DFT results

At the HSE level, Ir on the Mg site in wurtzite MgSe (doped with 2.78% iridium) shows a calculated widest gap near the Fermi level of 2.112 eV, a calculated gap between filled and empty levels of 2.112 eV, a net spin moment of the cell of 3 μB and a largest spin moment on one atom of 1.808 μB. When undoped MgSe (zinc blende, F-43m) is measured, the band gap is 4.05 eV (300 K).

At the LDA level, a (010)-oriented Ge3Si surface (Pmc2_1) (slab thickness 6.9 Å, H-passivated) shows an ionization potential of 4.56 eV.